DFT-r2SCAN run on Gd₄RhIn (F4̄3m, #216) finished: mean Bader charge (Gd) = 0.92 e, mean Bader charge (Rh) = -2.29 e, mean Bader charge (In) = -1.40 e
DFT-r2SCAN run on beta-berlinite (AlPO₄) finished: mean Bader charge (Al) = 2.61 e, mean Bader charge (P) = 3.96 e, mean Bader charge (O) = -1.64 e
DFT-r2SCAN run on Th₂TlH₄ (I4/mcm, #140) finished: mean Bader charge (Th) = 1.90 e, mean Bader charge (Tl) = -1.21 e, mean Bader charge (H) = -0.65 e
r²SCAN+rVV10 run on C₁₃H₁₃FN₂O₃ (P1̄, #2) finished: mean Bader charge (C) = 0.43 e, mean Bader charge (H) = 0.10 e, mean Bader charge (O) = -1.18 e, mean Bader charge (N) = -1.35 e, mean Bader charge (F) = -0.69 e